3C-SiC, N interstitial (N_i), neutral, 1 unpaired electron, 1e20 defects/cm³ by r2SCAN + T-matrix and Boltzmann transport (remark: this method missed its lab check; leaves out scattering by the defect's spin or reorientation; may not be converged in the phonon mesh) -> lattice thermal conductivity κL at 300 K for a boundary mean free path of 20 nm 30.5 W m-1 K-1, lattice thermal conductivity κL at 300 K for a boundary mean free path of 100 nm 67.0 W m-1 K-1, lattice thermal conductivity κL at 300 K for a boundary mean free path of 1000 nm 114 W m-1 K-1